Calculated properties

crystal, case, theory, remark, Bader charge of Cl (ground state) [e], "Bader charge of Cl (with the core hole, counting its charge) [e]", adsorbate's gain of Bader electrons with the core hole (which overstates the charge transfer)
hydroxylated (-111) surface of monoclinic ZrO2 with 4.5 bridging OH groups per nm², "Cl atom (in ClMoO2; bonded to Mo) of the adsorbed product of the step O-H* + MoO2Cl2 → O-MoO2Cl* + HCl, coverage 0.75 per nm²", r2SCAN on r2SCAN+rVV10 geometries, the product may have lower forms, -0.51, 0.12, 0.31